DFT results

Calculations on the (20-1) surface of Sr2Ca7N6 [Cm] with r²SCAN yield a surface energy per unit area of 0.6 J m-2.

With r²SCAN, we obtain for the (110) surface of Ti2ZnBi [P4/mmm] a surface energy per unit area of 0.6 J m-2.

With r2SCAN+rVV10, we obtain for the (112) surface of TlInS2 [C2/c] a surface energy per unit area of 0.4 J m-2.

Calculations on the (001) surface of BiCuCl2F2 [C2/c] with r²SCAN yield a surface energy per unit area of 0.0 J m-2.

Calculations on the (0001) surface of AlNb3O6 [P6322] with r²SCAN yield a surface energy per unit area of 1.5 J m-2.

With r²SCAN, we obtain for the (100) surface of ordered CoGe0.5Si0.5 [P21] (no spin) a surface energy per unit area of 1.6 J m-2.

Calculations on the (10-10) surface of Hf5Ge3B [P63/mcm] with r²SCAN yield a surface energy per unit area of 1.7 J m-2.

Calculations on the (101) surface of Ba3Hf5O13 [Pmma] with r²SCAN yield a surface energy per unit area of 1.1 J m-2.

Calculations on the (11-21) surface of La3Ni2RhZn3 [P-62m] (no spin) with r²SCAN yield a surface energy per unit area of 1.0 J m-2.

With r²SCAN, we obtain for the (100) surface of CaY2O4 [Fd-3m] a surface energy per unit area of 1.1 J m-2.

Calculations on the (100) surface of La6Rh5 [Pnnm] with r²SCAN yield a surface energy per unit area of 1.0 J m-2.

Calculations on the (11-1) surface of YNiZn11 [C2/m] (no spin) with r²SCAN yield a surface energy per unit area of 1.2 J m-2.

With r²SCAN, we obtain for the (10-11) surface of LaAlTeO6 [P-31c] (remark: may be polar) a surface energy per unit area of 1.4 J m-2.

Calculations on the (150) surface of Ac2SnO [Cmcm] with r²SCAN yield a surface energy per unit area of 0.7 J m-2.

With r2SCAN+rVV10, we obtain for the (130) surface of BiSeS [Cmc21] a surface energy per unit area of 0.5 J m-2.

Calculations on the (310) surface of cubic CaMn7O12 with r²SCAN yield a surface energy per unit area of 1.4 J m-2.